DFT results

When HfTa2Ge2 [P4/mbm] is calculated with DFT-PBEsol, the DOS within ~0.2 eV of EF is 0.268 states/eV per atom. We ran DFT (r2SCAN) on Co2NiSi2 [P3m1] and found that its total magnetic moment per atom is 0.31 Bohr magnetons per atom. When La3Ag3Sb4 [I-43d] is calculated with DFT-PBEsol, the electron effective mass is 0.28 m0. We ran r2SCAN+D3(BJ) on C20H8S2 [P21/c] (P = 1.5 GPa) (remark: without LO-TO splitting) and found that its highest phonon wavenumber at q = 0 (without LO–TO splitting) is 3217 cm^-1. When Y2FeO4 [I4/mmm] is calculated with PBEsol+SOC, the DOS within ~0.2 eV of EF is 0.281 states/eV per atom, the largest on-site spin moment is 2.255 μB and the maximum absolute local orbital moment is 0.027 μB. When HCl [Pnma] (P = 1.5 GPa) is calculated with HSEsol, the computed minimum direct band gap is 7.220 eV and the hole eff. mass (directional harmonic avg.) is 1.345 m0. When CoIrSb2O8 [P-1] (under biaxial strain of +1.5% in the (010) plane) is calculated with DFT (r2SCAN) (remark: doubtful: two programs disagree under PBEsol), the shortest bond length from O to its first coordination sphere is 1.862 Å. When Ti2Nb3Ru5 [P4/mmm] is calculated with DFT (r2SCAN), the bulk modulus is 241 GPa. We ran MACE-MPA-0 (machine-learned potential) on KRbU2O6 [Fm-3m] (+1% [111] uniaxial strain) and found that its volume per atom is 16.5 Å^3/atom. When Pb4CdSe5 [I4/mmm] is calculated with DFT-PBEsol, the E_form is -0.51 eV atom⁻¹. We ran DFT (r2SCAN) on B2NAs [P3m1] and found that its DOS within ~0.4 eV of EF is 0.188 states/eV per atom. When Ni2RhAl5 [P2] is calculated with DFT-PBEsol, the E_form is -0.49 eV atom⁻¹.